| compound | symmetry | system | method | remark | result |
|---|---|---|---|---|---|
| Sr2MnSi2O7 | P-421m | neutral Cu interstitial, 48-atom cell | PBE0-1/3 | - | calculated widest gap near the Fermi level 3.367 eV; calculated gap between filled and empty levels 3.367 eV; net spin moment of the cell 19 μB; largest spin moment on one atom 4.285 μB |
| tetragonal SnIn2Mg9 | P4/mmm, #123 | Cd_Mg defect (site 1 of 4), 1/36 substitution | DFT-r2SCAN | doubtful: the k-mesh, or the interpolation on it, may be too coarse | lattice constant a 4.461 Å; lattice constant c 13.40 Å |
| InAl2B2As5 | R3m | (11-20) surface, 3.8 Å film | DFT-PBEsol | - | calculated band gap 1.35 eV |
| monoclinic W6Ta5Hf | C2/m, #12 | neutral O_i defect, 24-atom simulation cell | DFT-PBEsol | - | density of states within about 0.4 eV of the Fermi level 0.677 states/eV per atom |